Simulation summary

Task: estimate the HISS result for B2 Rh5 Sc2 Ti1 (space group P4/mbm).
Answer: DOS near EF (about ±0.4 eV) 0.169 states/eV per atom

Q: What does PET-MAD-S 1.6+D3(BJ) (machine-learned potential) give for the (11-20) surface of CsAuF6 (space group R-3) (8.0 Å film)?
A: The γ_surf is 0.17 J/m².

Q: What does MS1 give for a substitutional Au impurity at the Co site in cobalt(II) telluride (space group P4/nmm) (1 of 16 replaced)?
A: The DOS near EF (about ±0.4 eV) is 0.727 states/eV per atom.

Task: estimate the r²SCAN+D3(BJ) result for a 2D sheet of Mo5 Se9 Te1 (space group Cm) (2L).
Answer: mean NN distance 2.537 Å, thickness d from the bottommost to the topmost atom 10.23 Å and average interlayer spacing 6.617 Å

Q: What does LDA give for In2 Zr1 (001) (space group I4_1/amd) (6.8 Å slab)?
A: The computed bandgap is 0.00 eV.

Q: What does rVV10 give for a neutral W monovacancy (site 1 of 3) in Mo1 S3 Te5 W3 (space group P1) (supercell size: 24 atoms, reference: pure elements)?
A: The energy of formation is 2.25 eV.

Task: estimate the optB88-vdW result for As1 Cu1 O4 (110) (space group I4_1md) (9.0 Å slab).
Answer: IP 7.86 eV

Q: What does HSE06+D3(BJ) give for Hf2 S7 Se1 Sn2 (space group P3m1)?
A: The computed largest eigenvalue gap in the neighborhood of the Fermi level is 1.510 eV and the computed HOMO-LUMO gap is 1.510 eV.

Q: What does HSE06 give for a substitutional vanadium impurity at the Ta site in Mo3 Nb2 Ta1 (space group Cmm2) (1 of 4 replaced)?
A: The DOS near EF (about ±0.4 eV) is 0.631 states/eV per atom.

Q: What does HSE06 give for Sr3MgN (space group R-3m)?
A: The DOS near EF (about ±0.4 eV) is 0.602 states/eV per atom.

Q: What does r2SCAN give for a neutral Rh monovacancy in Al1 Cu1 Pd1 Rh1 (space group F-43m) (supercell size: 32 atoms, reference: pure elements)?
A: The energy of formation is 1.55 eV.

Q: What does PBEsol give for KGaSe2 (space group C2/c)?
A: The lowest zone-center optical phonon frequency (negative if imaginary) is 25.05 cm-1.